## trigonal InPdSn₂ in #164, (112̄0)-oriented surface, 4.5-Å-thick slab
GGA-PBEsol results
mean nearest-neighbor separation: 2.697 angstrom
z_max − z_min of the slab's atomic positions: 2.503 angstrom
minimum atomic pair distance r_min: 2.683 angstrom

## fluorite-type strontium difluoride, (111)-oriented surface, 16.6-Å-thick slab
r²SCAN results
mean nearest-neighbor separation: 2.499 angstrom
z_max − z_min of the slab's atomic positions: 15.00 angstrom
minimum atomic pair distance r_min: 2.490 angstrom

## rhombohedral ordered In₀.₅Ga₀.₅P in #166, (112̄0)-oriented surface, 3.8-Å-thick slab
GGA-PBE results
mean nearest-neighbor separation: 2.393 angstrom
z_max − z_min of the slab's atomic positions: 2.153 angstrom
minimum atomic pair distance r_min: 2.339 angstrom

## ZrSSe in P-3m1, sheet, 2 layers
PBE+D3(BJ) results
mean nearest-neighbor separation: 2.602 angstrom
z_max − z_min of the atomic positions: 8.976 angstrom
average layer-to-layer distance: 6.003 angstrom

## monoclinic GeNiPdSi in #11, (010)-oriented surface, 6.9-Å-thick slab
GGA-PBEsol results
mean nearest-neighbor separation: 2.302 angstrom
z_max − z_min of the slab's atomic positions: 5.267 angstrom
minimum atomic pair distance r_min: 2.231 angstrom

## tetragonal AsCaFe₂P in #107, (100)-oriented surface, 7.7-Å-thick slab
LDA results
remark: doubtful
mean nearest-neighbor separation: 2.316 angstrom
z_max − z_min of the slab's atomic positions: 6.021 angstrom
minimum atomic pair distance r_min: 2.092 angstrom

## hexagonal zirconium(III) nitride in #194, (101̄0)-oriented surface, 5.5-Å-thick slab
GGA-PBEsol results
mean nearest-neighbor separation: 2.185 angstrom
z_max − z_min of the slab's atomic positions: 4.043 angstrom
minimum atomic pair distance r_min: 2.165 angstrom

## orthorhombic ordered Ge₀.₅Si₀.₅O₂ in #20, (110)-oriented surface, 10.2-Å-thick slab
GGA-PBE results
mean nearest-neighbor separation: 1.668 angstrom
z_max − z_min of the slab's atomic positions: 6.890 angstrom
minimum atomic pair distance r_min: 1.631 angstrom

## rhombohedral diantimony tritelluride in #166, free-standing 2D crystal, 1 ML
PBE+D3(BJ) results
mean nearest-neighbor separation: 3.024 angstrom
z_max − z_min of the atomic positions: 7.406 angstrom
length of lattice vector a: 4.239 angstrom

## trigonal S₄Se₃TeTi₄ in #156, free-standing 2D crystal, 3-layer
PBE+D3(BJ) results
mean nearest-neighbor separation: 2.464 angstrom
z_max − z_min of the atomic positions: 15.12 angstrom
average layer-to-layer distance: 5.913 angstrom

## orthorhombic IrNiSi₂ in #31, (100)-oriented surface, 6.9-Å-thick slab
r²SCAN results
mean nearest-neighbor separation: 2.285 angstrom
z_max − z_min of the slab's atomic positions: 5.036 angstrom
minimum atomic pair distance r_min: 2.221 angstrom

## orthorhombic ordered RhSi₀.₅Ge₀.₅ in #26, (010)-oriented surface, 12.9-Å-thick slab
GGA-PBEsol results
mean nearest-neighbor separation: 2.369 angstrom
z_max − z_min of the slab's atomic positions: 11.78 angstrom
minimum atomic pair distance r_min: 2.268 angstrom